| Formula | Space group | System | Theory | Remark | N(E) within ~0.4 eV of EF [states/eV per atom] |
|---|---|---|---|---|---|
| Al₉Y₂Ca | No. 166 | substitutional Lu on the Y site (Lu(Y)), 1 out of 8 | LDA | - | 0.460 |
| GaInAsSb | No. 99 | - | GGA-PBEsol | - | 0.396 |
| MgRu2Ge2 | I4/mmm | - | HSE | - | 0.190 |
| Al₁₁MgN₈As₄ | No. 156 | pair in the middle configuration | HSE | - | 0.068 |
| Ti2O3 | Immm | - | r2SCAN+SOC | - | 0.502 |
| Cu₄Y | No. 139 | substitutional Lu on the Y site (Lu(Y)), with 25% lutetium | MS-B86bl | - | 0.438 |
| AlRu₄Ta₃ | No. 123 | substitutional Si on the Al site (Si(Al)), 1 out of 4 | r2SCAN+SOC | - | 0.509 |
| Ta₂NbV₂C₅ | No. 166 | neutral Nb antisite on the vanadium site (Nb(V)), 40 atoms per supercell | GGA-PBEsol | doubtful: the cells may differ in a second way, such as a distortion that only some of them made, so their differences needn't come from the stated change | 0.400 |